Calculated properties

GaAl4BAs6 in P3m1, trigonal by PET-MAD-S 1.6 (machine-learned potential) → C44 39.60 GPa, isotropic Poisson ratio (VRH) 0.250, hardness (Vickers, empirical estimate) 6.653 GPa, polycrystalline longitudinal sound velocity 5.652 km s⁻¹, transverse sound velocity vt of the polycrystalline aggregate 3.265 km s⁻¹, Debye temperature (elastic) 388.9 K
CH3N3O2Se in P-1, triclinic, +1.6% biaxial strain parallel to (010) by PET-MAD-S 1.6+D3(BJ) (machine-learned potential) → V/N 12.0 Å³/atom
FeAu5 intermetallic in C2/m, monoclinic by r²SCAN → heat of formation 0.05 eV atom⁻¹
inverse Heusler Mn2CoAl, shear strain of +1.8% between the [110] and [001] directions by HSEsol (remark: doubtful) → computed energy gap 0.00 eV
HgZn3S2Se2 in R3m, rhombohedral, +1% biaxial strain parallel to (0001) by HSE06 → computed minimum direct band gap 1.173 eV, strain energy 1.472 meV per atom, avg. in-plane stress (+ = tension) 1.135 GPa
Ta2Ir5Mn intermetallic in Amm2, orthorhombic by BEEF-vdW → net spin moment 0.33 Bohr magnetons per atom
m-zirconia, -3% [001] uniaxial strain by HSE06@PBE → computed energy gap 5.75 eV; vs experiment: unstrained ZrO2 (monoclinic, P21/c): band gap 5.83 eV (direct)
SrZnIn intermetallic in C2/m, monoclinic, in the CaZnIn lattice by PBEsol → mean density of states in a window of roughly ±0.2 eV centred on EF 0.466 states/eV per atom
Co7Ni intermetallic in Fm-3m, cubic by PBEsol → net spin moment 1.49 Bohr magnetons per atom
Al2Ga2P3As in P3m1, trigonal by vdW-DF-cx → computed energy gap 1.37 eV
Ta6NiAs2 in P-62m by HISS → computed energy gap 0.00 eV
V2Sn2S3Se5 in P3m1, no spin by HSEsol → computed energy gap 0.00 eV